Computed values

Calculations on CoPt3 in No. 221 (biaxially strained by +2% in the (110) plane, cell otherwise fixed) with AM05 yield a calculated band gap of 0.00 eV.

With DFT-PBEsol, we obtain for GeLi2S3 in No. 44 a calculated band gap of 1.19 eV.

With GFN1-xTB (tight binding), we obtain for TiO2(B) in C2/m (+4.5% shear strain between [001] and [010]) an E_strain of 4.711 meV per atom and a τ of 3.178 GPa.

With DFT-r2SCAN, we obtain for Pt4CoAl5 in P4/mmm (on the lattice of Rh4CoAl5) a compression modulus of 275 GPa.

With HSE12, we obtain for O3PdTe in No. 11 (-1% (001) biaxial strain) a calculated direct gap E_g,dir of 2.868 eV and a median optical excitation energy of 7.716 eV.

With DFT-HSE06, we obtain for GaIn3N4 in No. 166 (at 2.5 gigapascals) an a of 3.196 Å, a unit-cell parameter c of 31.41 Å, a ρ_calc of 8.430 g/cm^3, a mean NN distance of 2.246 Å, a shortest bond length from N to its first coordination sphere of 2.177 Å and a longest N bond length in the first coordination shell of 2.302 Å.

Calculations on CaCdSi2Zn in No. 119 with DFT (LDA) yield a DOS near E_F (about ±0.2 eV) of 0.296 states/eV per atom.

With DFT-r2SCAN, we obtain for Y3CuS6 in P-1 (remark: doubtful: the gap is so narrow that the bands may be inverted) an average electron effective mass of 1.20 m_e.

With HISS, we obtain for AuCuIn4Sr2 in No. 38 (remark: doubtful) a DOS near E_F (about ±0.2 eV) of 0.270 states/eV per atom.

Calculations on Mo3Se2Te6Ti in No. 156 with LAK yield a DOS near E_F (about ±0.4 eV) of 0.234 states/eV per atom.

With TM, we obtain for Au2LaLi2 in No. 139 a DOS near E_F (about ±0.2 eV) of 0.470 states/eV per atom.

With DFT-r2SCAN, we obtain for O6RbSbV2 in No. 121 (at 3 gigapascals) a magnetic moment per atom of 0.20 μB/atom.